Computed values

bare Ru(0001), reaction Co(CO)3(NO) → Co(CO)3* + NO*, 1.01 nm² cell, gas at 10 Pa by transition-state theory on rev-vdW-DF2//r²SCAN+rVV10 (remark: this method missed its lab check on sticking probabilities; the product can fall back, so it assumes a further step that takes 1 s; the saddle may be that of another motion) => log₁₀ of the net reaction rate per surface site (s⁻¹) at 150 °C, side reactions ignored 1.5, log₁₀ of the net reaction rate per surface site (s⁻¹) at 250 °C, side reactions ignored 1.2, log₁₀ of the net reaction rate per surface site (s⁻¹) at 350 °C, side reactions ignored 1.0, log₁₀ of the net reaction rate per surface site (s⁻¹) at 450 °C, side reactions ignored 0.9